Formula, Symmetry, Case, Theory, Remark, "Relaxation energy (charge +2, from the geometry of charge +1) [eV]", "Huang Rhys factor (charge +2, from the geometry of charge +1)"
monoclinic HfO2, P2_1/c, "Ni_{Hf} defect, N↑ − N↓ equivalent to 2 μB at q = +2 and 1 μB at q = +1", r2SCAN meta-GGA, the same atoms are lower as another defect; one charge would lose its carrier to a band; from an extrapolated curve; such values missed their lab check, 0.51, 14